According to RPBE//r²SCAN+rVV10, the reaction SiH2Cl2(g) → SiHCl2* + H* (dissociative adsorption) at two neighbouring atoms of a step's edge (bare C and bare C) on stepped (0001) surface of 4H-SiC (bilayer step height), all other surface sites capped by H (2.62 nm² cell) (remark: r2SCAN+rVV10 missed its lab check on barriers; a spin crossing wasn't calculated) has an activation barrier from the adsorbed state of 0.38 eV, an apparent barrier referenced to separated reactants of 0.56 eV, a reverse barrier of 3.22 eV and an effective energy barrier (largest climb from any state to any later state on the path) of 0.56 eV.

At the r²SCAN+rVV10 level, the reaction O-H* + O-Hf(MeCp)2(OMe)* → (O)2Hf(MeCp)2* + MeOH (later ligand exchange; following O-H* + Hf(MeCp)2Me(OMe) → O-Hf(MeCp)2(OMe)* + CH4; the grafted Hf is bonded to one O of the surface) on amorphous SiO2 with 4.1 OH/nm² (1.45 nm² cell) (remark: one patch of a glass that a learned potential made) shows a new Hf-O bond length in the product of 2.08 angstrom.

According to r2SCAN meta-GGA, carbon interstitial at the coincident-site interface joining B20 CoSi(001) to the Ti-terminated TiN(111) face (most stable site, one solute atom per 1.15 nm², matched at 6:15 surface cells, rotated by 0°, TiN strained by 1.5% and -2.4%) (remark: an idealized interface, with no sites tried inside the TiN; the host has moments that may be an artifact; the interface was relaxed in a higher electronic state) has a nearest Co neighbor distance of the C solute of 1.83 angstrom, a nearest Ti neighbor distance of the C solute of 2.01 angstrom, a nearest Si neighbor distance of the C solute of 2.04 angstrom, a q_Bader of the C solute of -1.78 e and a carbon solute atomic volume from Voronoi analysis of 8.6 Å³.

According to HSE06 hybrid DFT, a F–H defect pair (F(O)–H(i)) in monoclinic HfO2 (on the O site with 3 Hf neighbours at a mean 2.08 Å, net spin 0 μB at charge 0 and 1 μB at charge -1) (remark: one charge is never the lowest (negative U); the host also self-traps holes; such values missed their lab check) has an emission bandwidth at 0 K for hole capture by a center of charge -1 of 0.54 eV.